β-Si3N4(0001) with NH2 and NH coverages of 6.0 and 6.0 nm⁻², etch step (*N)2(*NH)SiBr + HF(g) + H2O(g) → (*N)2(*NH)SiF + HBr(g) + H2O(g) (HF replacing Br, with H2O as the proton's relay), cell area 1.50 nm²; r2SCAN+rVV10 (remark: not checked against measurements); E(slab with both reactants co-adsorbed) − E(slab) − ΣE(isolated molecules) -1.21 eV; reaction energy from separated reactants to separated products -0.60 eV; energy of the adsorbed products relative to the separated reactants -1.42 eV; energy to remove the two co-adsorbed product molecules to the gas phase 0.82 eV
bare Cu(100) substrate, ordered monolayer of the phosphonic acid C2H7O3P (R-PO(OH)2 → RPO3H* + ½ H2, R = ethyl), 2-molecule cell, 4.51 molecules/nm²; optB88-vdW on rev-vdW-DF2 geometries (remark: not checked against measurements); grafting energy per molecule from the vapour onto the ungrafted surface (favourable when negative) -1.97 eV
surface obtained by adding 4.0 Cl atoms per nm² to bare Ru(0001), recoil ejection of Cl from the surface, PKA: outermost Cl with 3 Cl–Ru bonds to the surface, direction: outward normal, cell: 0.76 nm², temperature: 0 K; PBEsol on r2SCAN geometries (remark: the same calculation in r2SCAN missed its lab check on differences between elements' cohesive energies); energy to remove a neutral Cl atom to infinity without relaxation 4.28 eV
reaction Rh(C2H4)2(acac)(g) + 7 O2(g) → Rh(s) + 7 CO2(g) + 2 CO(g) + 15/2 H2(g), acac: acetylacetonate; CCSD(T) with measured sublimation enthalpies; ΔH_298K for the reaction -28.38 eV
reaction of H3O⁺(aq) with the SiO2 model cluster Si(OH)2F-OSiH3 that hydrolyzes the Si–O bond, explicit solvation by 6 further H2O, 1 mol dm⁻³ etchant, by an associative mechanism; PBE0-D3(BJ)/SMD//B3LYP-D4 (remark: this method missed its lab check; probably too high, as the hydronium must stay beside the bond); G_rel of the reactant complex (RC) at 25 °C, with the infinitely separated reactants set to zero 12.9 kJ mol⁻¹; relative Gibbs energy of TS1 (Si-O formation, 25 °C, separated reactants taken as zero) 56.1 kJ mol⁻¹; relative Gibbs energy of intermediate 1 (adduct, 25 °C, separated reactants = 0) 39.9 kJ mol⁻¹; Gibbs free energy of the second intermediate (adduct) relative to the separated reactants at 25 °C 62.3 kJ mol⁻¹; Gibbs free energy of the third intermediate (adduct) relative to the separated reactants at 25 °C 64.6 kJ mol⁻¹; ΔG_TS4 relative to the sum of the isolated reactants (Si-O scission, T = 25 °C) 66.2 kJ mol⁻¹
calcium palladium oxide (CaPd3O4) (Pm-3n, no. 223), geometry optimized at the r²SCAN level; PBEsol + Boltzmann transport with a constant relaxation time (remark: the same calculation in r2SCAN missed its lab check on Hall coefficients for a constant mean free path; it has a gap, or nearly one, in some functional, so may be no metal); 295 K ordinary Hall coeff. (low field, − for electrons, + for holes) 23.4 ×10⁻¹⁰ m³/C
reaction TiI4* + Si* → TiI3* + SiI* on Si-terminated TiSi(210) (axes b < c < a); harmonic transition-state theory on r2SCAN+rVV10//rev-vdW-DF2 (remark: the same calculation in rev-vdW-DF2 missed its lab check on barriers); log10 of the forward rate coefficient in s⁻¹ per surface site at 200 °C, for unit coverages of the reactants 9.2; log10 of the forward rate coefficient in s⁻¹ per surface site at 300 °C, for unit coverages of the reactants 9.7; log10 of the forward rate coefficient in s⁻¹ per surface site at 400 °C, for unit coverages of the reactants 10.1; common logarithm of the rate constant of the back reaction in s⁻¹ per site, at 300 °C and unit coverages 9.7
gas-phase dissociative ionization e⁻ + tBuSH → tBu + SH⁺ + 2 e⁻, parent molecule: tert-butanethiol; ωB97M-V//ωB97X-D3(BJ) (remark: not checked against measurements); thermochemical onset at 0 K 13.43 eV